DFT (r2SCAN) run on NbIr2Cu (space group I4/mmm, no. 139) finished: cell volume per atom = 14.5 Å3/atom
PET-OMat-S (machine-learned potential) run on Nb5WC2N4 (space group P3m1, no. 156), neutral Vac_C center (next to 6 Nb), 48-atom cell, chemical potentials of the pure elements finished: E_form = 2.12 eV
DFT (PBEsol) run on In3Al2GaSb6 (space group P31m, no. 157) finished: cell volume per atom = 31.7 Å3/atom
SevenNet-l3i5 (machine-learned potential) run on MgRuIrGe (space group F-43m) finished: B0 = 191 GPa